Q: What does r2SCAN+rVV10 give for Sn3Y2Sb in Amm2?
A: The cell volume per atom is 26 Å3/atom.

Q: What does Boltzmann equation in r2SCAN give for PrGeH in Cmcm?
A: The off-diagonal share of the lattice thermal conductivity at 300 K from r2SCAN Boltzmann transport is 0.74 % and the average frequency-normalised phonon broadening at 300 K at the r2SCAN level is 0.7 %.

Q: What does r2SCAN+rVV10 give for RhAuBi4 in C2/m?
A: The shear modulus is 19 GPa and the modulus of elasticity in tension is 52 GPa.

Q: What does Boltzmann equation in r2SCAN give for InHg2CuS4 in I-4 (temperature: 300) (remark: without scattering by electrons)?
A: The BTE-calculated mean phonon thermal conductivity κ_ph at 300 K using the r²SCAN functional is 1.03 W/m-K, the r2SCAN phonon thermal conductivity κ_ph in the direction of poorest heat conduction at 300 K is 0.98 W/m-K and the lattice thermal conductivity anisotropy ratio κ_max/κ_min at 300 K (BTE, r2SCAN) is 1.12.

Q: What does DFT (r2SCAN) give for In4Sc2O9 in P-3c1?
A: The shear modulus is 73 GPa and the modulus of elasticity in tension is 192 GPa.

Q: What does phonons alone in r2SCAN, at 300 K give for β-Ta in P4_2/mnm?
A: The electron mean free path λ at 300 K (r2SCAN) is 1.9 nm.

Q: What does r2SCAN+rVV10 give for Zr5Se8 in Cm?
A: The computed energy band gap is 0.0 eV.

Task: estimate the DFT-PBEsol result for the HgTe (110) surface in F-43m.
Answer: E_surf 0.2 J/m2